{"compound": "orthorhombic IrIn3 (010) surface", "space_group": "Cmcm", "system": "9.6 Å thick layer", "method": "HSE06", "work function φ [eV]": 3.95}
{"compound": "CoNi", "system": "(001) surface slab, ~8 Å thick ({10-11} of the parent hexagonal lattice), outermost Co replaced by Ir", "method": "HLE17", "total magnetic moment per atom [μB per atom]": 0.94}
{"compound": "hexagonal Sc2SnN (11-20) surface", "space_group": "P6_3/mmc", "system": "8.2 Å thick layer", "method": "SevenNet-0 (machine-learned potential)", "E_surf [J m⁻²]": 1.03}
{"compound": "cubic LaPt4Ag", "space_group": "F-43m", "system": "substitutional Au impurity at the Ag site, on 1 of 4 sublattice sites", "method": "r2SCAN", "lattice parameter a [Å]": 7.637, "avg. dopant–NN distance (16 neighbors) [Å]": 3.200, "relative change in volume per atom [%]": -0.018}
{"compound": "tetragonal LaZn2Al2", "space_group": "I4/mmm", "method": "EV93", "electronic density of states near the Fermi level (within about 0.4 eV) [states/eV per atom]": 0.311}
{"compound": "monoclinic LaY5Bi6", "space_group": "C2/m", "system": "substitutional Ge impurity at the Bi site (site 2 of 2), on 1 of 18 sublattice sites", "method": "r2SCAN", "lattice parameter a [Å]": 7.794, "b-axis lattice constant [Å]": 13.50, "cell length c [Å]": 7.787, "avg. dopant–NN distance (6 neighbors) [Å]": 3.020, "relative change in volume per atom [%]": -0.953}
{"compound": "tetragonal MgAg2GeO4 (100) surface", "space_group": "I-4", "system": "5.0 Å thick layer", "method": "HSE12s", "calculated minimum direct energy gap [eV]": 2.795}
{"compound": "Y4PtAl3", "space_group": "Pmm2", "system": "Cu substituting for Pt, 1 in 4", "method": "optB88-vdW", "remark": "doubtful: it includes the strain energy of another functional's geometry", "substitution energy [eV]": 2.17}
{"compound": "rhombohedral AgCu8 (10-11) surface", "space_group": "R-3", "system": "3.8 Å thick layer", "method": "r2SCAN", "remark": "doubtful", "work function φ [eV]": 4.42}
{"compound": "TiMnS4", "space_group": "C2/m", "method": "rVV10", "electronic density of states near the Fermi level (within about 0.4 eV) [states/eV per atom]": 0.316, "spin polarization P close to the Fermi level [%]": -19.80, "largest on-site spin moment [μB]": 2.724}
{"compound": "tetragonal Sc5GeS4 (100) surface", "space_group": "I4/m", "system": "8.2 Å thick layer", "method": "r2SCAN", "E_surf [J m⁻²]": 0.99}
{"compound": "Ba2CuGe3", "space_group": "Fmmm", "system": "neutral Ge vacancy (site 1 of 2), 24-atom cell, from the pure elements", "method": "HSE06", "remark": "doubtful: it includes the strain energy of another functional's geometry", "defect formation enthalpy ΔH_f [eV]": 2.04}
{"compound": "rhombohedral CrNbCN (11-20) surface", "space_group": "R3m", "system": "7.6 Å thick layer", "method": "HSE06", "remark": "doubtful: it includes the strain energy of another functional's geometry", "E_surf [J m⁻²]": 3.70}
{"compound": "CaZr5N6", "system": "(010) surface slab, approx. thickness: 15 Å, orientation: {110} (parent cubic basis), substitution: As for outermost N", "method": "LDA", "calculated band gap E_g [eV]": 0.00}
{"compound": "monoclinic Ca2Hf3O8 (110) surface", "space_group": "C2/m", "system": "16.4 Å thick layer", "method": "r2SCAN", "IP [eV]": 6.19}
{"compound": "monoclinic BeZnS2 (010) surface", "space_group": "Cm", "system": "7.2 Å thick layer", "method": "PBEsol", "E_surf [J m⁻²]": 0.58}
{"compound": "rhombohedral Pb3SnS3Se", "space_group": "R3m", "method": "mTASK", "calculated width of the largest electronic gap close to E_F [eV]": 1.175, "calculated highest occupied to lowest unoccupied eigenvalue gap [eV]": 1.175}
{"compound": "antifluorite Li2Te", "space_group": "Fm-3m", "method": "PBEsol", "highest Gamma-point phonon wavenumber of the calculated cell [cm⁻¹]": 399.8}
{"compound": "FeCo3Ni8", "space_group": "P-31m", "system": "(10-10) surface, 7.4 Å film", "method": "GAM", "total magnetic moment per atom [μB per atom]": 1.15}
{"compound": "A15 Nb3Pt", "space_group": "Pm-3n", "system": "Cu substituting for Nb, 1 in 24", "method": "MACE-MPA-0 (machine-learned potential)", "substitution energy [eV]": 1.16}
{"compound": "monoclinic ZrPt4S5Se5", "space_group": "Cm", "system": "two-dimensional (2D) nanosheet, 2-layer", "method": "PBEsol", "remark": "doubtful", "IP [eV]": 5.51}
{"compound": "tetragonal Hf2In4Ga", "space_group": "P4/mbm", "system": "neutral Ga interstitial, 28-atom host supercell", "method": "revTPSS", "optical reflectance for 589 nm light [%]": 57.55, "extinction coefficient at 589 nm": 3.572, "refractive index n (λ = 193 nm)": 0.858, "extinction coefficient at 193 nm": 2.604}
{"compound": "Th3P4-type La3Te4", "system": "neutral He interstitial, in the tellurium-rich limit, using a cell of 28 atoms", "method": "r2SCAN", "defect formation enthalpy ΔH_f [eV]": 1.22}
{"compound": "orthorhombic Sr4Zn3Ga", "space_group": "Pmm2", "system": "neutral Sr vacancy (next to 2 Ga and 5 Zn), 32-atom supercell, elemental reference states", "method": "PBEsol", "defect formation enthalpy ΔH_f [eV]": 1.80}
{"compound": "rhombohedral Sc3O (10-10) surface", "space_group": "R-3c", "system": "8.1 Å thick layer", "method": "PBEsol", "E_surf [J m⁻²]": 1.36}
{"compound": "OsTe2", "system": "(010) surface slab, thickness ~13 Å, S replacing the outermost Te atoms", "method": "LDA", "work function φ [eV]": 4.98}
{"compound": "orthorhombic MgCd2SSe2 (100) surface", "space_group": "Imm2", "system": "12.6 Å thick layer", "method": "PBEsol+D3(BJ)", "remark": "doubtful: it includes the strain energy of another functional's geometry", "E_surf [J m⁻²]": 0.62}
{"compound": "orthorhombic BeZn2Te3 (100) surface", "space_group": "Imm2", "system": "8.4 Å thick layer", "method": "PBEsol", "calculated minimum direct energy gap [eV]": 2.008}
{"compound": "rhombohedral ZrTiV3Ir", "space_group": "R3m", "method": "HSE06", "average volume per atom [Å^3/atom]": 15.5}
{"compound": "Nb2GaC MAX phase", "space_group": "P6_3/mmc", "system": "substitutional O impurity at the C site, on 1 of 8 sublattice sites", "method": "HSEsol", "electronic density of states near the Fermi level (within about 0.4 eV) [states/eV per atom]": 0.332}
{"compound": "chalcopyrite CdSnP2", "space_group": "I-42d", "system": "substitutional Pt impurity at the Sn site, on 1 of 8 sublattice sites", "method": "PET-OMat-S (machine-learned potential)", "substitution energy [eV]": 0.88}
{"compound": "TiAu", "system": "(100) surface slab, ≈14-Å-thick layer", "method": "PBEsol", "total magnetic moment per atom [μB per atom]": 0.33}